Computed values

hexagonal TaSi<sub>2</sub>(10-10) on top of orthorhombic LaInO<sub>3</sub>(100) / r2SCAN+rVV10 / shortest distance across the interface: 1.68 Å / interface dipole (ID): 0.37 eV
trigonal Ta<sub>2</sub>C(01-11) on top of tetragonal GeO<sub>2</sub>(100) / r2SCAN+rVV10 / shortest distance across the interface: 2.00 Å / interface dipole (ID): -1.49 eV
cubic PaIr<sub>3</sub>(110) on top of tetragonal InGaAs<sub>2</sub>(100) [zincblende (110)] / r2SCAN+rVV10 / shortest distance across the interface: 2.34 Å / interface dipole (ID): 0.32 eV
rhombohedral B<sub>13</sub>C<sub>2</sub>(01-12) on top of orthorhombic AlGaN<sub>2</sub>(100) [wurtzite (11-20)] / r2SCAN+rVV10 / shortest distance across the interface: 1.51 Å / interface dipole (ID): 0.54 eV
cubic TiN(100) on top of orthorhombic FeAs<sub>2</sub>(101) / r2SCAN+rVV10 / shortest distance across the interface: 1.95 Å / interface dipole (ID): -1.75 eV
tetragonal ZrS(001) on top of tetragonal Ag<sub>2</sub>ZnSnS<sub>4</sub>(001) / r2SCAN+rVV10 / shortest distance across the interface: 2.63 Å / interface dipole (ID): -0.79 eV
Pm-3m RuAl(110) on I4/mmm La2O2Te(103) / r2SCAN+rVV10 / shortest distance across the interface: 1.89 Å / interface dipole (ID): 1.72 eV
cubic ScPd<sub>3</sub>(100) on top of orthorhombic Sb<sub>2</sub>Se<sub>3</sub>(100) / r2SCAN+rVV10 / shortest distance across the interface: 2.47 Å / interface dipole (ID): 0.06 eV
hexagonal PtSn(10-11) on top of orthorhombic Ag<sub>3</sub>PSe<sub>4</sub>(010) / r2SCAN+rVV10 / shortest distance across the interface: 2.46 Å / interface dipole (ID): -0.22 eV
tetragonal TiAl<sub>3</sub>(101) on top of monoclinic V<sub>2</sub>O<sub>5</sub>(001) / r2SCAN+rVV10 / shortest distance across the interface: 1.72 Å / interface dipole (ID): -2.74 eV
hexagonal Pd<sub>2</sub>Ge(10-10) on top of tetragonal AlInP<sub>2</sub>(100) [zincblende (110)] / r2SCAN+rVV10 / shortest distance across the interface: 2.32 Å / interface dipole (ID): -0.23 eV
P-3m1 ZrTe2(0001) on Pmc21 AlInN2(110) [wurtzite (10-10)] / r2SCAN+rVV10 / shortest distance across the interface: 2.69 Å / interface dipole (ID): 0.10 eV
cubic V<sub>3</sub>Sb(111) on top of cubic Ge(111) / r2SCAN+rVV10 / shortest distance across the interface: 2.49 Å / interface dipole (ID): -1.32 eV
hexagonal VP(10-10) on top of cubic Li<sub>3</sub>Sb(110) / r2SCAN+rVV10 / shortest distance across the interface: 2.39 Å / interface dipole (ID): 1.35 eV
orthorhombic MoP<sub>2</sub>(010) on top of tetragonal MgGeP<sub>2</sub>(110) / r2SCAN+rVV10 / shortest distance across the interface: 2.13 Å / interface dipole (ID): 0.28 eV
Fm-3m Co2MnGa(100) on Pm-3m BaZrO3(100) / r2SCAN+rVV10 / shortest distance across the interface: 1.93 Å / interface dipole (ID): 0.87 eV
P63/mmc Ti2GaC(0001) on P42/nmc Zn3P2(100) / r2SCAN+rVV10 / shortest distance across the interface: 2.47 Å / interface dipole (ID): 0.02 eV
tetragonal TiSb<sub>2</sub>(110) on top of triclinic HfZrO<sub>4</sub>(110) [baddeleyite (110)] / r2SCAN+rVV10 / shortest distance across the interface: 1.86 Å / interface dipole (ID): 2.03 eV
tetragonal W<sub>5</sub>Si<sub>3</sub>(110) on top of cubic Th<sub>3</sub>Sb<sub>4</sub>(110) / r2SCAN+rVV10 / shortest distance across the interface: 2.65 Å / interface dipole (ID): 0.39 eV
cubic Nb(111) on top of rhombohedral Al<sub>2</sub>O<sub>3</sub>(0001) / r2SCAN+rVV10 / shortest distance across the interface: 2.31 Å / interface dipole (ID): 0.71 eV
P42/mnm TaO2(100) on I4/mmm BaO2(001) / r2SCAN+rVV10 / shortest distance across the interface: 2.59 Å / interface dipole (ID): 0.05 eV
Pm-3m HoRh(100) on P21/c Ag2SiS3(001) / r2SCAN+rVV10 / shortest distance across the interface: 2.89 Å / interface dipole (ID): 0.42 eV
orthorhombic ScSi(001) on top of cubic KI(100) / r2SCAN+rVV10 / shortest distance across the interface: 3.09 Å / interface dipole (ID): 1.28 eV
tetragonal FePd(001) on top of cubic Si(100) / r2SCAN+rVV10 / shortest distance across the interface: 2.39 Å / interface dipole (ID): -0.58 eV